DFT results

formula; space group; system; method; CBM depth below vacuum [eV]
CrWF6; R-3; (01-12) face, F-terminated, with 2 F beneath, from the bulk band edges; r2SCAN+U; 4.12
Ba3In4O9; R32; (10-11) face, terminated by 2 O, with Ba beneath, from the bulk band edges; hybrid DFT (HSE06); 2.68
CaZnSbF; P4/nmm; (101) face, Ca-terminated, with ZnF beneath, from the bulk band edges; DFT (r2SCAN); 2.52
Mg2(BO3)F; Pnma; (110) face, terminated by a half layer of O, with B beneath, from the bulk band edges; hybrid DFT (HSE06); 0.75